Calculated properties

compound	symmetry	system	theory	remark	result
Cu2CdSiTe2S2	C2	-	r²SCAN	-	shear modulus 27 GPa; Young's modulus 70 GPa
MoO(PO4)	Cc	-	Boltzmann equation in r²SCAN+U	without scattering by spins	ratio of the best direction's lattice thermal conductivity to the worst's at 300 K by the Boltzmann equation in r2SCAN+U 2.21; lattice thermal conductivity in its worst direction at 300 K by the Boltzmann equation in r2SCAN+U 3.30 W/(m K); mean lattice thermal conductivity in r2SCAN+U at 300 K 5.10 W/(m K)
Ba2YAs3	C2/m	-	r²SCAN	-	bulk modulus 44 GPa
fcc nickel	-	spin-unpolarized	r²SCAN	-	formation energy 0.12 eV per atom
CuV2O6 (copper metavanadate)	P-1	gap: own, wavelength: 365, period: 100, width: 30, height: 150	Meep, on r²SCAN+U	-	wire-grid extinction ratio at 365 nm 10.6 dB; wire-grid transmittance at 365 nm 79 %
Mn2Pt5Ge	Pbam	-	r²SCAN+rVV10	-	density 16.23 g/cm³; energy above competing phases -13 meV/atom; cohesive energy 5.75 eV/atom; states at Fermi level 0.15 per eV per atom
La11Ni4Zn9	Cmmm	-	r²SCAN+rVV10	the magnetic order is undecided	largest atomic moment 0.07 μB; magnetisation 0.01 T; size of the spin polarisation at Fermi level 2 %; lead of parallel spins over the best other order 1 meV per magnetic atom
MgCdZn2O4	Pmn21	temperature: 300	Boltzmann equation in r²SCAN	-	mean lattice thermal conductivity in r2SCAN at 300 K 11.3 W/(m K); lattice thermal conductivity in its worst direction at 300 K by the Boltzmann equation in r2SCAN 9.09 W/(m K); ratio of the best direction's lattice thermal conductivity to the worst's at 300 K by the Boltzmann equation in r2SCAN 1.43; mean width of the phonons, as a share of their frequency, at 300 K by the Boltzmann equation in r2SCAN 1.10 %; share of the lattice thermal conductivity that is tunnelling between modes at 300 K by the Boltzmann equation in r2SCAN 2.00 %
Sr2GeO4 (strontium orthogermanate)	P21/c	-	r²SCAN with independent particles and HSE06's gap, at long wavelengths	-	long-wave birefringence by independent particles 0.024; long-wave refractive index by independent particles 1.76
CoGe2 (cobalt digermanide)	Fm-3m	-	anisotropic Eliashberg theory in r²SCAN	-	superconducting temperature by anisotropic Eliashberg theory in r2SCAN, with any correction for spin-orbit coupling 2.2 K
Cu3(PO4)2	P-1	-	Boltzmann equation in r²SCAN+U	without scattering by spins	ratio of the best direction's lattice thermal conductivity to the worst's at 300 K by the Boltzmann equation in r2SCAN+U 2.37; lattice thermal conductivity in its worst direction at 300 K by the Boltzmann equation in r2SCAN+U 2.94 W/(m K); mean lattice thermal conductivity at 300 K by the Boltzmann equation in r2SCAN+U 5.16 W/(m K); mean lattice thermal conductivity in r2SCAN+U at 300 K in grains of 50 nm 3.2 W/(m K)
W3Ni2N	P4132	-	r²SCAN	-	ratio of the second-greatest to the greatest of the three principal plasma energies 1; share of sunlight that a flat surface absorbs 39 %; transmittance of daylight through a film 200 nm thick 0.00 %; plasmonic quality −ε1/ε2 at 555 nm 0.00; reflectance at 555 nm 59 %; contrast of the reflectance between polarisations at 555 nm 0 points
Co3CuN	Pm-3m	-	GGA-PBEsol	-	phonon-limited resistivity at 300 K along the best direction 46.90 μΩ cm; mean spin polarisation of a current that phonons alone scatter 52 %; size of the mean spin polarisation of a current that phonons alone scatter 52 %; largest spin polarisation along any direction of a current that phonons alone scatter 52 %
B2 IrAl	-	-	r²SCAN	-	bulk modulus 252 GPa
Ni5ZrO4(BO3)2	Pnma	gap: HSE06, wavelength: 248, period: 100, width: 30, height: 150	r²SCAN+U with the gap of HSE06, with independent particles	-	film's refractive index n at 248 nm 2.39; film's extinction coefficient k at 248 nm 0.06
La3O3Se	R-3	-	r²SCAN	-	formation energy -3.28 eV per atom